Formula; Symmetry; Case; Theory; Remark; Result
non-crystalline InGaZnO4 formed by cooling at 270 kelvin per picosecond; -; "Ga atom (bonded to 4 O; 3.79 Å from the defect) at an O vacancy (charge +2; the missing O was bonded to 1 In, 1 Ga and 1 Zn; nearest metals Zn at 1.9 Å, In at 2.2 Å, Zn at 2.5 Å, Ga at 3.1 Å and Zn at 3.4 Å)"; r²SCAN; "not checked against measurements; a learned potential made the glass; includes a lasting rearrangement of the glass; without the cell's charged background, about 0.2 eV higher per unit of positive charge; with the core hole its sign may differ"; "initial-state Ga 1s core-level binding energy shift relative to the Ga average in the defect-free film 0.11 eV; initial-state chemical shift of the Ga 1s XPS binding energy from the same atom's defect-free value 0.05 eV"
interfacial P at coincident Rh(111)/TiN(001); -; A = 1.00 nm² per solute, coincidence lattice of 16:11 surface meshes, azimuthal rotation 4.3°, TiN strained by 2.4% and -0.8%; r²SCAN; "not checked against measurements; an idealized interface, with no sites tried inside the TiN; the host has moments that may be an artifact"; free-surface segregation energy, solute on the TiN fracture surface, referenced to a substitutional site in bulk rhodium (negative if bound) 0.31 eV
Ta4N3; I4/mmm; Ag on N's site, vacancy-ordered rock-salt structure, the lowest of the inequivalent sites; RPBE on r2SCAN geometries; not checked against measurements; dissolution energy of Ag with bulk Ag and N2 as reference states 8.00 eV
In-Ga-Zn oxide (amorphous, 2:3:1 metal atomic ratio); -; "O atom (bonded to 2 In and 2 Ga; 2.63 Å from the defect) at an O vacancy holding one H (charge -1; as H on metal; the missing O was bonded to 2 In and 2 Ga; nearest metals Ga at 1.8 Å, In at 2.4 Å, Ga at 2.5 Å, In at 3.1 Å and In at 3.3 Å)"; r²SCAN; "such values missed their lab check; a learned potential made the glass; it may ionize in a larger cell; metals trap two of the electrons, and in HSE06 such forms are almost never as stable as charge +1"; "¹⁷O QCC (C_Q) -2.68 MHz; quadrupolar asymmetry 0.60"
CH3CH2OH* → CH2CH2OH* + H*, Rh(111), 2.5 Me-amd nm⁻² precoverage; -; 1.57 nm² cell, Me-amd: N,N'-dimethylacetamidinate; harmonic transition-state theory on RPBE//rev-vdW-DF2; any barrier to entering the layer is left out; log₁₀ of the reaction probability per gas-surface collision at 300 °C, without blocking by the layer -15.7
single Zr atom on unsupported 1H-phase TaS2 monolayer with one substitutional O at an upper-face S site; -; adsorbed from below; rev-vdW-DF2; the same calculation in r2SCAN+rVV10 missed its lab check; z (mid-plane of the sheet = 0) -2.48 Å
Ti3SiC2; P63/mmc; O_{i} diffusion, O replacing C at rest, the C atom expelled, fastest in-plane direction of (001), 1 bar H2O + 1 bar H2, ideal dilute solution, no compound phase; PBEsol + harmonic transition-state theory on rescaled r2SCAN geometries and vibrations; "not checked against measurements; the lowest interstitial has a host atom off its site, which may take a high barrier to reach; reaching this path from the most stable site may cost more; beyond the dilute limit, so only a formal value"; "common logarithm of the permeability coefficient in atoms per metre per second at 100 °C 5.2; common logarithm of the permeability coefficient in atoms per metre per second at 400 °C 12.0; common logarithm of the permeability coefficient in atoms per metre per second at 800 °C 15.3"
hydroxylated (-111) face of monoclinic-phase HfO2 bearing 2.3 terminal and 2.3 bridging OH groups per square nanometer; -; intact adsorbed CH2, coverage 0.76 × 10¹⁴ cm⁻²; r2SCAN on r2SCAN+rVV10 geometries; "at best metastable, as a reacted form is lower; a bond of the surface opens"; change in the vacuum energy level from the adsorbate-free to the adsorbate-covered surface 0.00 eV
NbAl3; I4/mmm; V_Nb–S complex, nearest neighbors of S: 8 Al; PBEsol on rescaled r2SCAN geometries; not checked against measurements; "vacancy trapping energy of interstitial sulfur neglecting zero-point energy (positive when trapping is favorable) 4.02 eV; energy released when the vacancy captures an interstitial S atom (positive if exothermic, with r²SCAN zero-point correction) 4.05 eV"
zinc-blende InP; F-43m; O on P's site next to P on In's site, charge +3, C3v symmetry, local vibrational mode: the highest of 5 found about its light atoms, mainly a stretch of P-O; r²SCAN; -; Δω_harm (¹⁶O → ¹⁸O at the defect O) -39.3 cm^-1
NiAl; Pm-3m; (001)[100] shear loading, all other σij = 0; GGA-PBEsol; "not checked against measurements; in r2SCAN an instability sets in before the peak"; shear strain (engineering) at peak stress 22.6 %
gas-phase protolysis RuCp2 + CH3SH → Ru(CH3S)Cp + CpH; -; -; PW6B95-D3(BJ)//ωB97X-D3(BJ); the same calculation in ωB97M-V missed its lab check on transition metals' reaction enthalpies; enthalpy change of the reaction at 298 K 210.7 kJ/mol
glassy GeO2; -; reaction Ge-O + HBr → Ge-Br + H-O of one molecule with one Ge-O bond, avg. over 3 typical bond sites; PBE0-D3(BJ) on r2SCAN+rVV10 geometries; "barely checked against measurements; a learned potential made the glass; probably about 0.2 eV too low, to judge by coupled cluster on molecules; at some sites the attacked bond doesn't fully break; at some sites a higher saddle may lie on the way"; "energy of the activated complex relative to the free gas and the bare glass 0.73 eV; activation energy Ea from the lowest-energy pre-reaction state at the bond 1.04 eV"
gaseous CFClBrI; -; name: bromochlorofluoroiodomethane; binary-encounter-Bethe (BEB) theory on G0W0 levels//ωB97X-D3(BJ); not checked against measurements; "100 eV total electron ionisation (EI) cross-section 14.5 Å²; 200 eV total electron ionisation (EI) cross-section 11.2 Å²; 500 eV total electron ionisation (EI) cross-section 6.49 Å²; 1000 eV total electron ionisation (EI) cross-section 3.91 Å²"
NH2- and NH-covered beta-phase Si3N4(10-10) (4.5 and 4.5 per nm², respectively); -; B atom (bonded to 3 Cl, and to N of the surface) of intact adsorbed BCl3, coverage 0.76 × 10¹⁴ cm⁻²; r2SCAN ΔSCF on r2SCAN+rVV10 geometries; its lab check passed, but had no case like this; B 1s binding energy (referenced to the vacuum level of the adsorbate-free surface, calibrated to one measured line) 197.09 eV
C; Fd-3m; Si on C's site next to a vacancy of C, charge +1, spin 1/2, about C2h symmetry, nucleus: C with 4 C at 1.54 to 1.56 Å, 1.54 Å from the atom with the most spin, mean of 2 alike; HSE; -; "¹³C isotropic hyperfine parameter a_iso -7.09 MHz; ¹³C anisotropic hyperfine parameter b (A∥ = a + 2b) 0.87 MHz; Voronoi atomic spin population ρ 0.000 electrons; l = 0 projected spin population in the atom's PAW sphere -0.001 electrons; p-projected spin magnetization within the atom's PAW sphere -0.002 electrons"
the gas-phase ligand exchange Mo(CH2CHCH2)4 + Al(CH3)3 → Mo(CH2CHCH2)3(CH3) + Al(CH2CHCH2)(CH3)2; -; -; transition-state theory with Eckart tunneling on r2SCAN-D4//ωB97X-D3(BJ); "not checked against measurements; part of the path wasn't followed, so the barrier may be higher"; "base-10 logarithm of the limiting high-pressure rate constant k∞ in cm³ molecule⁻¹ s⁻¹ at 100 °C -24.2; base-10 logarithm of the limiting high-pressure rate constant k∞ in cm³ molecule⁻¹ s⁻¹ at 200 °C -22.2; base-10 logarithm of the limiting high-pressure rate constant k∞ in cm³ molecule⁻¹ s⁻¹ at 300 °C -20.8; base-10 logarithm of the limiting high-pressure rate constant k∞ in cm³ molecule⁻¹ s⁻¹ at 400 °C -19.8"
polar Pca2₁ Hf0.5Zr0.5O2 containing Ca on 6.25% of cation sites together with compensating O-site vacancies on 3.12% of O sites; -; (001) epitaxial film, biaxial strain of 0%, alloy modelled by one Hf15Zr15Ca2O62 SQS, spatially uniform switching where the spacer layers turn polar and the polar layers turn into spacers; HSE06 on r2SCAN+rVV10 geometries; -; calculated band gap (at the transition state) 5.31 eV
gaseous MoO2EtCl; -; name: chloro(ethyl)dioxomolybdenum; G0W0@ωB97X-D3(BJ)//ωB97X-D3(BJ); not checked against measurements; "BE of occupied level 13 (levels counted from the highest, degeneracies grouped) 16.2 eV; BE of occupied level 14 (levels counted from the highest, degeneracies grouped) 20.9 eV; BE of occupied level 15 (levels counted from the highest, degeneracies grouped) 24.8 eV; BE of occupied level 16 (levels counted from the highest, degeneracies grouped) 25.0 eV; BE of occupied level 17 (levels counted from the highest, degeneracies grouped) 28.4 eV"
bare Pnma-NiSi(010) (shortest cell edge along b); -; "Cl atom (bonded to Si of the surface; one of 2 alike) of intact adsorbed InCl3, coverage 0.89 × 10¹⁴ cm⁻²"; r2SCAN on r2SCAN+rVV10 geometries; "the thin slab distorts; the surface is metastable, as it has a lower form; partly dissociated, with a bond stretched by over 18%; at best metastable, as a reacted form is lower"; "Q_Bader of Cl (ground state) -0.75 e; net Bader charge of the core-ionized chlorine atom, core-hole charge included -0.10 e; Bader electrons gained by the adsorbate upon core-hole creation (overestimates the charge transfer) 0.50"
4H-SiC; P63mc; Mg-O pair (Mg_{Si}–O_{i}), 4H polytype, charge +1, spin 1/2, on the quasi-cubic site of Si, about C1 symmetry, nucleus: Mg with 1 O at 1.99 Å and 4 C at 2.02 to 2.46 Å, part of the defect, 2.1 Å from the atom with the most spin; HSE; -; "CQ(²⁵Mg) -19.2 MHz; η_EFG 0.85; Voronoi atomic spin population ρ 0.058 electrons; l = 0 projected spin population in the atom's PAW sphere -0.002 electrons; p-projected spin magnetization within the atom's PAW sphere 0.022 electrons; atomic d spin population ρd (PAW sphere) 0.007 electrons"
fluorine-terminated silicon (100) in the 2×1 reconstruction (one F at each end of every dimer); -; one impact of a neutral 25 eV Xe atom, θ = 0°, impact point 0.1 Å from the uppermost Si atom, impact parameter 0.59 Å to an F at +1.5 Å and 0.10 Å to an Si at 0 Å relative to the top, Ts = 0 K, depth positive below the highest host atom, negative above; r2SCAN molecular dynamics; one trajectory, not a mean; "E_kin,slab(t = 482.3 fs) 5.03 eV; E_kin,slab(t = 524.3 fs) 4.36 eV"
TiSi2; Fddd; random distribution of Hf on the Ti sublattice, 6.2 defects per 100 lattice sites, i.e. 19% of the Ti sublattice; GGA-PBEsol; -; "typical spacing from one hafnium atom to the closest other hafnium atom 4.24 Å; typical separation of Hf from its nearest Ti neighbour 3.18 Å; typical separation of Hf from its nearest Si neighbour 2.60 Å; typical spacing from one titanium atom to the closest other titanium atom 3.20 Å; typical separation of Ti from its nearest Si neighbour 2.54 Å; typical spacing from one silicon atom to the closest other silicon atom 2.52 Å"
amorphous In-Zn oxide (In:Zn = 2:1); -; "O atom (bonded to 4 In; to 3 In without the defect; 2.60 Å from the defect) at an O vacancy holding two H (charge 0; as two H on metals; the missing O was bonded to 4 In; nearest metals In at 1.9 Å, In at 2.1 Å, In at 2.4 Å, In at 2.6 Å and In at 3.4 Å)"; r²SCAN; "such values missed their lab check; a learned potential made the glass"; "¹⁷O QCC (C_Q) -3.46 MHz; quadrupolar asymmetry 0.33"
P-4m2 phase of GaAlAs2 with cadmium substituted for 3.12% of its gallium atoms (3.4×10²⁰ dopants per cm³); -; ordered alloy supercell, periodic charge-neutral doping, pristine r2SCAN lattice constants, SOC not included; LAK on r2SCAN geometries; the same calculation in HSE06 missed its lab check; "calculated band gap change of the undoped host at the same hole concentration in a jellium background 0.004 eV; absorption-edge upshift ΔE (undoped host + jellium, same hole concentration p) 0.156 eV; hole optical mass in the jellium-doped pure host at equal carrier density 0.484 mₑ; unscreened plasma energy of the pristine host with as many holes and a uniform compensating background charge 0.988 eV"
Si on Hf's site near the interface of HfO2 on Si(001); -; 6.2 Å into the amorphous HfO2 from interface 1, the upper (001) face of Si against HfO2, at a site bonded to 6 O; HSE; "one site in one model; shallow levels aren't counted"; Fermi-level-independent charge state within the band gap of Si 0.00 e
the reaction SiFI2* → SiFI* + I* on Co/Si-terminated CoSi2(110); -; -; harmonic transition-state theory on rev-vdW-DF2; this method missed its lab check on barriers; "200 °C forward rate constant, log10(k/s⁻¹) 11.4; 300 °C forward rate constant, log10(k/s⁻¹) 11.6; 400 °C forward rate constant, log10(k/s⁻¹) 11.7; log10 of the reverse rate coefficient in s⁻¹ per surface site at 300 °C, for unit coverages of the reacting species 9.8"
reaction Ru(acac)2(CO)2* + H* → Ru(acac)(CO)2* + Hacac* on Ru(10-11); -; Hacac: acetylacetone (enol), acac: acetylacetonate; optB88-vdW//rev-vdW-DF2; "the same calculation in rev-vdW-DF2 missed its lab check; the path may rise further; the barrier may be far too high, as the path may not begin at the reactant's lowest pose; only an estimate, as no saddle converged"; reaction barrier referenced to the separately adsorbed reactants 1.63 eV
gas-phase ion-pair formation e⁻ + Te(NHMe)(NEtMe) → Te(NHMe)⁻ + NEtMe⁺ (rearranged) + e⁻; -; -; r2SCAN-D4//ωB97X-D3(BJ); not checked against measurements; 0 K thermochemical limit for the reaction 5.40 eV
wurtzite GaN; P63mc; Al-H pair (Al_{Ga}–H_{i}), spin-polarized, total moment 1 μB at charge state 0 and 0 μB at charge state -1; HSE06 + one-dimensional multiphonon theory; "one charge is never the lowest (negative U); the pair isn't bound at some charges; such values missed their lab check badly, and real capture can be far faster"; "direct NMP electron capture cross section, 300 K, charge state 0 4.8e-14 cm²; direct NMP electron capture cross section, 150 K, charge state 0 6.9e-14 cm²; direct NMP electron capture cross section, 450 K, charge state 0 3.7e-14 cm²; electron trapping coefficient at room temperature via direct multiphonon emission, trap charge state 0 prior to capture 1.2e-06 cm³/s; activation energy of the electron capture cross-section near 300 K, charge state 0 -0.01 eV"
Ni3Si; Pm-3m; substitutional Rh on the Ni site (RhNi), chemical-potential range limited by precipitation of the pure elements or by vacancies forming spontaneously, without other compounds as competing phases; RPBE on r2SCAN geometries; not checked against measurements; "solution energy of Rh under Ni-rich conditions, relative to bulk Rh 0.15 eV; solution energy of Rh under Si-rich conditions, relative to bulk Rh -0.42 eV"
lone Hf ad-atom on Cu(111); -; -; transition-state theory on r2SCAN+rVV10; "this method missed its lab check on barriers; the prefactor is assumed, and may be tenfold off; only a scale, as the barrier is under 3 kT"; "rate constant k_hop(25 °C) per path, easiest direction 1.7e+12 s⁻¹; rate constant k_hop(100 °C) per path, easiest direction 2.7e+12 s⁻¹; rate constant k_hop(250 °C) per path, easiest direction 5.1e+12 s⁻¹; rate constant k_hop(400 °C) per path, easiest direction 7.8e+12 s⁻¹"